Computed values

Interstitial Cl in beta-Ga2O3 (C2/m) was studied in DD-RSH-CAM, where its nearest-neighbour Cl–O distance, charge state +3 equals 1.50 Å.